* V6WO12 (space group R-3): r2SCAN unit cell dimension a 8.934 Å, lattice parameter c 8.299 Å, calculated density 5.918 g/cm3, mean NN distance 1.951 Å, shortest interatomic contact 1.937 Å
* ErSF (100) (space group No. 129), 3.7 Å film: r2SCAN (remark: not the ground state) ionization energy 6.62 eV
* Cs2K2HgSb2 (11-20) (space group No. 166), 15.2 Å film: HSE06 calculated direct band gap 1.042 eV
* Mg2Si3O8 (space group C2/m), (110) surface, 4.7 Å film: HSE06 electron affinity χ 3.02 eV
* Zr2Cu3AgSi4 (space group No. 21): optPBE-vdW volume per atom 15.4 Å3/atom
* MnNiSe2 (space group P-3m1): PBEsol volume per atom 15.8 Å3/atom
* Ir3CuAl4 (space group No. 123), neutral iridium-site vacancy (V_Ir) (site 1 of 2), 32-atom cell, from the pure elements: r2SCAN ΔEf 1.88 eV
* RhPdNiAl (space group No. 216): r²SCAN+rVV10 average DOS within approximately ±0.4 eV of the Fermi level 0.817 states/eV per atom, spin polarization near the Fermi level -68.80 %, largest single-site spin moment (m_max) 0.839 Bohr magnetons
* MgLaPt (space group No. 129): r2SCAN average DOS within approximately ±0.2 eV of the Fermi level 0.637 states/eV per atom
* ordered In0.5Ga0.5AlO3 (space group No. 160), lead dopant on an indium site (Pb_In), 1 in 4: HSE06 calculated largest gap near EF 2.049 eV, calculated E_gap (HOMO-LUMO) 0.000 eV
* IrNiCu2Al4 (space group Cmm2), neutral Cu-on-Al antisite (site 2 of 3), 32-atom cell: r2SCAN mean outward relaxation of the nearest neighbours around the defect 0.002 Å, largest host-atom relaxation distance 0.137 Å
* Ta2Fe3Co (space group No. 194): HSE03 average DOS within approximately ±0.4 eV of the Fermi level 0.641 states/eV per atom, spin polarization near the Fermi level 41.72 %, largest single-site spin moment (m_max) 3.069 Bohr magnetons
* Zr4BN2 (space group No. 11), arsenic dopant on a nitrogen site (As_N), 1 in 8: PBEsol (remark: doubtful: it relaxed to a cell whose proportions differ from the given one's by over 8%) average DOS within approximately ±0.4 eV of the Fermi level 0.453 states/eV per atom
* ordered BaPt3Sn0.5Ge0.5 (space group No. 12), neutral platinum-site vacancy (V_Pt) (site 1 of 2), 30-atom cell, from the pure elements: BLYP (remark: doubtful: it includes the strain energy of another functional's geometry) ΔEf 0.06 eV
* indium pyrosilicate (space group No. 227), germanium dopant on an oxygen site (Ge_O) (4-fold site), 1 in 28: HSE06 substitution energy E_sub 9.05 eV
* Ni2As (space group No. 225), platinum dopant on a nickel site (Pt_Ni), 1 in 16: r2SCAN unit cell dimension a 5.456 Å, average nearest-neighbor distance at the 4-coordinate dopant site 2.454 Å, volume change per atom 1.974 %